| Compound | System | Functional | Remark | Initial-state Zn 1s binding-energy shift (relative to its element's mean in the defect-free film) [eV] | Initial-state Zn 1s binding-energy shift (relative to the same atom without the defect) [eV] |
|---|---|---|---|---|---|
| amorphous InGaZnO4 of low density (4.75 g/cm³) | Zn atom (bonded to 4 O; 2.99 Å from the defect) at an O vacancy (charge 0; the missing O was bonded to 1 In, 1 Ga and 2 Zn; nearest metals Zn at 2.1 Å, Ga at 2.2 Å, In at 2.3 Å, Zn at 2.4 Å and Zn at 3.0 Å) | DFT-r2SCAN | not checked against measurements; a learned potential made the glass; with the core hole its sign may differ | 0.40 | -0.20 |
| In-Ga-Zn oxide (amorphous, 1:3:6 metal atomic ratio) | Zn atom (bonded to 4 O; 3.53 Å from the defect) at an O vacancy (charge +2; the missing O was bonded to 1 Ga and 2 Zn; nearest metals Ga at 1.8 Å, Zn at 2.6 Å, Zn at 3.0 Å, Zn at 3.3 Å and Zn at 3.5 Å) | DFT-r2SCAN | not checked against measurements; a learned potential made the glass; includes a lasting rearrangement of the glass; without the cell's charged background, about 0.2 eV higher per unit of positive charge; with the core hole its sign may differ | -0.49 | -0.21 |
| a-In-Zn-O (cation ratio In:Zn = 1:2) | Zn atom (bonded to 4 O; 4.00 Å from the defect) at an O vacancy (charge +2; the missing O was bonded to 3 In and 1 Zn; nearest metals In at 2.3 Å, Zn at 2.5 Å, In at 2.7 Å, In at 3.2 Å and In at 3.3 Å) | DFT-r2SCAN | not checked against measurements; a learned potential made the glass; without the cell's charged background, about 0.2 eV higher per unit of positive charge; with the core hole its sign may differ | -0.03 | 0.11 |
| amorphous In-Zn oxide (In:Zn = 1:3) | Zn atom (bonded to 3 O; to 4 O without the defect; 1.68 Å from the defect) at an O vacancy (charge 0; the missing O was bonded to 1 In and 3 Zn; nearest metals Zn at 1.7 Å, In at 1.9 Å, Zn at 1.9 Å, Zn at 2.2 Å and Zn at 3.0 Å) | DFT-r2SCAN | not checked against measurements; a learned potential made the glass; it may ionize in a larger cell; with the core hole its sign may differ | 0.61 | 0.70 |